Simulation summary

Q: What does r2SCAN+rVV10 give for a free-standing (100) slab of polar orthorhombic (Pca21) Hf0.5Zr0.5O2 with 6 cation layers (polar axis c, Hf and Zr in alternating planes, 1×2 cell, bare, doped with 1 Be for Hf and 1 O vacancy per 51 Å² cell, dopants in the outermost cation layer at the face with the lower vacuum level before doping) (remark: this method missed its lab check; the doped film is only metastable with the dopants in the middle; includes a rearrangement of a face with the dopants in the middle)?
A: The segregation energy from the film's middle (negative if favorable) is -3.069 eV per Be.